amorphous phase of InGaZnO$_4$ (270 K/ps quench), O atom (neighbours Ga at 1.85 Å (which has 4 O), Zn at 2.00 Å (4 O), Zn at 2.08 Å (5 O), Zn at 2.28 Å (5 O); H at 2.00 Å; 2.0 Å from the defect) at interstitial H (charge 0; as H on metal; nearest metals Zn at 1.8 Å, Ga at 2.3 Å, Zn at 2.4 Å, Ga at 2.5 Å and Ga at 3.3 Å) by DFT (r2SCAN) (remark: a learned potential made the glass; the structure isn't a minimum in HSE06; this form is never the stable one in HSE06) -> s-like net spin within the atom's PAW radius 0.008 electrons, p spin population ρ$_p$ inside the atom's PAW sphere 0.112 electrons